Simulation summary

We ran DD-r2SCAN on Si on Al's site next to interstitial H in θ-Al2O3 in C2/m (in its lowest form at each charge) (remark: not checked against measurements) and found that its minimum principal component of the elastic dipole tensor for q = 0 (positive = expansive) is -4.6 eV, its median of the three elastic dipole tensor eigenvalues for the defect with charge 0 (positive when the crystal tends to expand) is 2.9 eV and its largest principal value of the elastic dipole tensor in charge state 0 (positive for lattice expansion) is 5.7 eV.

We ran r2SCAN on Fe_i in 4H-SiC (in its lowest form at each charge) (remark: not checked against measurements) and found that its minimum principal component of the elastic dipole tensor for q = 0 (positive = expansive) is 11.9 eV, its median of the three elastic dipole tensor eigenvalues for the defect with charge 0 (positive when the crystal tends to expand) is 14.7 eV and its largest principal value of the elastic dipole tensor in charge state 0 (positive for lattice expansion) is 14.7 eV.